First-principles data

1. CuO (space group P4_2/mmc), at a pressure of 8 GPa: DFT-PBE lattice parameter a 2.875 Å, c 5.148 Å, calculated density 6.210 g/cm^3, ⟨d_NN⟩ 1.929 Å, distance from copper to the closest atom in its first coordination shell 1.929 Å, largest Cu–ligand distance in the first coordination shell 1.929 Å; vs experimental value: CuO (C2/c) at ambient pressure: density 6.4 g/cm³ (293 to 298 K)
2. InCrO3 (space group Pna2_1), biaxially strained by +1.6% in the (100) plane: DFT-PBE lattice parameter a 5.349 Å, b-axis length 5.372 Å, c 7.741 Å, calculated density 6.414 g/cm^3, ⟨d_NN⟩ 2.036 Å, distance from indium to the closest atom in its first coordination shell 2.160 Å
3. FeCoPdCu (space group Pmmm), biaxially strained by -1.5% in the (001) plane: DFT-PBEsol lattice parameter a 3.431 Å, b-axis length 3.585 Å, c 3.872 Å, calculated density 9.931 g/cm^3, ⟨d_NN⟩ 2.481 Å, distance from palladium to the closest atom in its first coordination shell 2.481 Å
4. NaTlNiO2 (space group P2_1/c): PBE+U lattice parameter a 8.457 Å, b-axis length 5.942 Å, c 6.135 Å, ∠(a, c) of the conventional cell 103.3 °